Formula & Space group & Theory & Result \\
\hline
AgBiS2 & R-3m & r2SCAN+rVV10 & lowest optical phonon frequency at Γ 65 cm-1; highest phonon frequency at Γ with the non-analytical term correction 258 cm-1; mean polar phonon frequency 91 cm-1 \\
ScOF & R$\bar{3}$m & r2SCAN+D4 & lowest optical phonon frequency at Γ 188 cm-1; highest phonon frequency at Γ with the non-analytical term correction 688 cm-1; minimum eigenvalue of the static dielectric tensor 15.30 \\